LuIrTeO6 [P312]; DFT-HSE06; ΔHf: -1.7 eV per atom
hexagonal SrCuP [No. 194]; DFT-r2SCAN; ΔHf: -1.0 eV per atom
monoclinic LiLuO2 [No. 12]; DFT-r2SCAN; ΔHf: -3.1 eV per atom
WMoS4 [Pm]; r²SCAN+rVV10; ΔHf: -1.0 eV per atom